Computed values

orthorhombic YbBr2 (Pbcn) by r2SCAN+rVV10 shifted to the HSE06 gap -> refractive index at long wavelengths 1.86, electronic permittivity 3.44, refractive index at 589 nm 1.91, birefringence at long wavelengths 0.035, birefringence at 589 nm 0.046, Abbe number 18
C15H17IO3 (P-1) by r2SCAN+rVV10 shifted to the HSE06 gap -> refractive index at long wavelengths 1.80, electronic permittivity 3.23, refractive index at 589 nm 1.84, birefringence at long wavelengths 0.144, birefringence at 589 nm 0.156, Abbe number 23
orthorhombic Na3Eu2B3O9 (Amm2) by r2SCAN shifted to the HSE06 gap -> refractive index at long wavelengths 1.75, electronic permittivity 3.05, refractive index at 589 nm 1.80, birefringence at long wavelengths 0.099, birefringence at 589 nm 0.160, Abbe number 14
tetragonal VCuAgO4 (I-4) by r2SCAN shifted to the HSE06 gap -> refractive index at long wavelengths 2.26, electronic permittivity 5.13, refractive index at 589 nm 2.53, birefringence at long wavelengths 0.119, birefringence at 589 nm 0.121, onset of direct absorption at 1 per μm 2.61 eV
cubic YbCsBr3 (Pm-3m) by r2SCAN+rVV10 shifted to the HSE06 gap -> refractive index at long wavelengths 1.76, electronic permittivity 3.08, refractive index at 589 nm 1.80, Abbe number 19, onset of direct absorption at 1 per μm 3.34 eV, calculated onset above band gap 0.35 eV
tetragonal Re2Cs3OF10 (I4/mmm) by r2SCAN shifted to the HSE06 gap -> refractive index at long wavelengths 1.68, electronic permittivity 2.84, refractive index at 589 nm 1.80, birefringence at long wavelengths 0.451, birefringence at 589 nm 0.697, onset of direct absorption at 1 per μm 3.07 eV
monoclinic C6H6O5S (P21/c) by r2SCAN+rVV10 shifted to the HSE06 gap -> refractive index at long wavelengths 1.74, electronic permittivity 3.03, refractive index at 589 nm 1.78, birefringence at long wavelengths 0.252, birefringence at 589 nm 0.286, Abbe number 23
hexagonal CrBeEr3S7 (P63) by r2SCAN shifted to the HSE06 gap -> refractive index at long wavelengths 2.63, electronic permittivity 6.91, refractive index at 589 nm 2.94, birefringence at long wavelengths 0.064, birefringence at 589 nm 0.193, onset of direct absorption at 1 per μm 2.14 eV